compound & case & functional & remark & Arrhenius activation energy of the reaction from the adsorbed state at 250 °C [eV] & log10 k_fwd (k_fwd in s⁻¹, adsorbed reactant) at 250 °C & log10 of the reverse rate constant in s⁻¹ at 250 °C & log10 of the reaction probability at 250 °C \\
\hline
amorphous HfO2 with 6.7 OH per nm² & reaction O-H* + InMe3 → O-InMe2* + CH4 (InMe3 = trimethylindium) at a full inhibitor layer of (dimethylamino)trimethylsilane (bound by SiMe3(NMe2) + H* → SiC3H9* + C2H7N; 2.5 per nm²), less one molecule per cell,, 1.19 nm² cell, gas at 10 Pa & transition-state theory on optB88-vdW//r2SCAN+rVV10 & not checked against measurements; one patch of a glass that a learned potential made; with estimated vibrations & 0.82 & 5.3 & 3.0 & -3.2 \\